Computed values

We ran PBEsol on a neutral selenium vacancy (next to 1 Sn and 2 Ti) in a sheet of ZrTi$_2$SnSe$_8$ (relative to the pure elements, supercell of 24 atoms) and found that its formation energy is 0.8 eV.
When Sr$_3$Al$_2$As$_4$ (C2/m) is calculated with PET-OMat-S (machine-learned potential), the volume is 27 Å³ per atom.
We ran PET-OMat-S (machine-learned potential) on RhPd$_8$ (I4/mmm) and found that its elastic constant C44 is 73.36 GPa, its highest zone-centre vibration of the computed cell is 186.2 cm⁻¹, its Poisson's ratio (Hill average) is 0.361, its longitudinal speed of sound in a polycrystal is 4.396 km/s, its transverse speed of sound in a polycrystal is 2.051 km/s and its elastic Debye temperature is 277.7 K.
When Ti2Ta2Zn (Fmmm) is calculated with LDA, the theoretical band gap is 0.0 eV.
We ran rVV10 on a two-dimensional crystal of plutonium tribromide (PuBr$_3$) (Cmcm) (thickness 1 layer) and found that its formation energy is -1.9 eV per atom.
We ran LDA on a (110)-oriented CrRuIrGa surface (F$\bar{4}$3m) (4.2 Å slab) (remark: not the ground state; doubtful: it includes the strain energy of another functional's geometry) and found that its surface energy is 2.5 J/m².
We ran GAM on CuAg$_2$InP$_2$O$_8$ (C2/m) (remark: doubtful: it includes the strain energy of another functional's geometry) and found that its formation energy is -1.4 eV per atom.
We ran PBEsol on Ta$_8$Rh (I4/mmm) and found that its volume is 17 Å³ per atom.
We ran OFR2 on a neutral beryllium vacancy in BeCu$_2$Cl$_4$ (I$\bar{4}$2m) (relative to the pure elements, supercell of 35 atoms) (remark: doubtful: it includes the strain energy of another functional's geometry) and found that its formation energy is 2.7 eV.
We ran PBEsol on a (100)-oriented Ni$_3$Fe surface (P4/nmm) (7.3 Å slab) and found that its density of states within about 0.2 eV of the Fermi level is 1.389 states/eV per atom, its spin polarisation near the Fermi level is -72.89 % and its largest spin moment on one atom is 2.847 μB.
We ran HSE06 on a neutral La vacancy (next to 1 Ni and 6 Pt) in La4Pt3Ni (Pmm2) (32-atom cell, from the pure elements) (remark: doubtful: it includes the strain energy of another functional's geometry) and found that its formation energy is 3.1 eV.
When a silicon substitutional on antimony in CoNi$_2$Sb (P4/mmm) (on 1 of 8 sublattice sites) is calculated with PBEsol, the density of states within about 0.4 eV of the Fermi level is 0.925 states/eV per atom.